According to SOGGA11, orthorhombic Ga₃In₂As₄Sb (space group No. 44) has an E_form of -0.1 eV atom⁻¹.

At the r²SCAN level, trigonal ZrPt₂S₃Se₃ (space group No. 156) (remark: doubtful: it includes the strain energy of another functional's geometry) shows an E_form of -0.8 eV atom⁻¹.

According to r²SCAN, orthorhombic TaVN₂ (space group No. 51) has an E_form of -1.1 eV atom⁻¹.

According to r²SCAN, rhombohedral LuAlCO (space group No. 166) has an E_form of -1.9 eV atom⁻¹.

At the GGA-PBEsol level, hexagonal NaCuSe (space group No. 194) shows an E_form of -0.6 eV atom⁻¹.

At the r²SCAN+rVV10 level, orthorhombic Ga₄NP₃ (space group No. 38) shows an E_form of -0.4 eV atom⁻¹.

According to LDA, NaSrRhF6 (space group P312) has an E_form of -2.8 eV atom⁻¹.

According to r²SCAN, VPd2Zn (space group Fmmm) has an E_form of -0.4 eV atom⁻¹.